formula & symmetry & method & remark & result \\
\hline
AlTaNi$_2$ & Fm-3m, cubic & r²SCAN & not checked against measurements; the lattice has imaginary phonons at 295 K in one or more functionals & Ta s-orbital share of the PDOS at E$_F$ 1 %; Ta-d fraction of the projected DOS at the Fermi energy 33 %; Al s-orbital share of the PDOS at E$_F$ 1 %; Al p-state weight in the summed PDOS at E$_F$ 11 %; Ni s-orbital share of the PDOS at E$_F$ 2 %; Ni p-state weight in the summed PDOS at E$_F$ 2 % \\
SnAgLi$_2$ & F-43m, cubic & r²SCAN & not checked against measurements & Li s-orbital share of the PDOS at E$_F$ 3 %; Li p-state weight in the summed PDOS at E$_F$ 5 %; Ag s-orbital share of the PDOS at E$_F$ 3 %; Ag p-state weight in the summed PDOS at E$_F$ 5 %; Ag-d fraction of the projected DOS at the Fermi energy 8 %; Sn s-orbital share of the PDOS at E$_F$ 3 % \\